DFT results

1. Zr2Co2Al [Immm], neutral Zr vacancy, 30-atom cell: r2SCAN meta-GGA mean outward NN displacement Δr around the defect 0.007 Å, largest host-atom relaxation distance 0.162 Å
2. Sc4ZrRu5 [P4/mmm]: DFT (PBEsol) bulk modulus K 164 GPa
3. RuCoAg2 [P-3m1]: DFT (PBEsol) density of states N(E) averaged over approximately EF ± 0.4 eV 0.988 states/eV per atom, electron spin polarization in an energy window around EF -20.59 %, highest spin moment of any atom 1.723 μB
4. Bi2Al4O9 [No. 55], Ge-on-Bi substitution (Ge_Bi), 1 in 4: MACE-MPA-0 (machine-learned potential) energy of substitution 0.4 eV
5. Ru2RhAl3 [No. 164], (10-10) surface, 10.9 Å film: DFT (PBEsol) surface energy per unit area 2.9 J/m^2
6. In5Ga2Te5Se2 [No. 1], neutral missing Se atom (V_Se) (next to 6 In), 42-atom cell, from the pure elements: SOGGA (remark: doubtful: it includes the strain energy of another functional's geometry) energy of formation 1.6 eV
7. Ti2CrRh [No. 123]: PBEsol+DMFT theoretical E_gap 0.0 eV
8. RbNaCdO2 [No. 15]: HSE12s effective mass of electrons 0.36 m_e
9. YSc2Te4 [No. 12], (001) surface, 12.8 Å film: HSE03 (remark: doubtful: it includes the strain energy of another functional's geometry) surface energy per unit area 0.9 J/m^2
10. LaHfNbN3 [P21/m], (100) surface, 16.7 Å film: DFT (PBEsol) vacuum work function 3.1 eV
11. Ca8Rh [No. 225], (111) surface, 6.4 Å film: r2SCAN+SOC vacuum work function 2.8 eV
12. Ba2SrReO6 [No. 12], (010) surface, 6.0 Å film: HSE03 theoretical E_gap 0.0 eV
13. Ti3Sn6S6P2Se10 [No. 1], close pair: HSE06+D3(BJ) density of states N(E) averaged over approximately EF ± 0.4 eV 0.366 states/eV per atom
14. Cs4TlCl5 [I4]: DFT (PBEsol) Hill shear modulus 6.48 GPa, aggregate Young's modulus Y (VRH) 16.95 GPa, stiffness matrix element C11 31.26 GPa, stiffness matrix element C12 9.22 GPa, stiffness matrix element C13 5.39 GPa
15. ordered WSe1.5Te0.5 [No. 187], neutral W-on-Te antisite (W_Te), 48-atom cell, from the pure elements: r2SCAN+rVV10 energy of formation 4.6 eV
16. Ba4SnP [P4/mmm], (101) surface, 18.2 Å film: HISS+SOC vacuum work function 1.7 eV
17. Ca5Zn4Ga [No. 123], (110) surface, 10.2 Å film: HSE06 hybrid DFT theoretical E_gap 0.0 eV
18. ordered Ba0.2Ca0.8Te [No. 12], neutral missing Te atom (V_Te) (next to 6 Ca), 30-atom cell, from the pure elements: PET-OMat-S (machine-learned potential) energy of formation 4.0 eV
19. B2 PdCu, Pt-on-Pd substitution (Pt_Pd), 1 in 16: HSE06 hybrid DFT density of states N(E) averaged over approximately EF ± 0.4 eV 0.403 states/eV per atom
20. Mn3Fe4 [No. 12], (110) surface, 7.6 Å film: HISS (remark: doubtful: the result may owe much to the strain of another method's geometry) vacuum work function 3.9 eV
21. KAsF6 (potassium hexafluoroarsenate) [No. 12], (010) surface, 15.4 Å film: r2SCAN+D4 surface energy per unit area 0.1 J/m^2
22. ZnInNO [No. 29], (100) surface, 14.7 Å film: DFT (PBEsol) ionisation energy 5.5 eV
23. Zr6N6TeS2 [No. 162]: mBEEF effective mass of electrons 0.43 m_e
24. MgCd2STe2 [No. 156], (11-20) surface, 11.0 Å film: HSEsol theoretical E_gap 2.2 eV
25. Ti2WP2 [No. 127]: r2SCAN meta-GGA volume 14 Å³/atom
26. ordered Mg0.2Zn0.8Se0.8Te0.2 [No. 8]: DFT (PBEsol) polycrystalline shear wave velocity 2.185 km s⁻¹, elastic-constant Debye temperature TD 251.9 K
27. Pd3Se2 [No. 63], Cl-on-Se substitution (Cl_Se) (8-fold site), 1 in 12: optB86b-vdW (remark: doubtful: it includes the strain energy of another functional's geometry) energy of substitution 0.2 eV
28. HfPd2In [No. 123], neutral missing Pd atom (V_Pd), 32-atom cell: r2SCAN meta-GGA mean outward NN displacement Δr around the defect -0.043 Å, largest host-atom relaxation distance 0.096 Å
29. MgCd5S2Te4 [No. 8], neutral missing S atom (V_S) (next to 2 Cd and 2 Mg), 24-atom cell, from the pure elements: DFT (PBEsol) energy of formation 3.1 eV
30. thortveitite-type scandium pyrogermanate [No. 12], Sn-on-Sc substitution (Sn_Sc), 1 in 6: DFT (PBEsol) total spin moment per cell 0.926 μB, highest spin moment of any atom 0.206 μB
31. Au2GeBi2 [No. 2], (110) surface, 7.7 Å film: HSE06 hybrid DFT (remark: doubtful: it includes the strain energy of another functional's geometry) surface energy per unit area 0.3 J/m^2
32. La2RhGe [No. 38], neutral missing Rh atom (V_Rh), 24-atom cell: r2SCAN+SOC density of states N(E) averaged over approximately EF ± 0.4 eV 0.706 states/eV per atom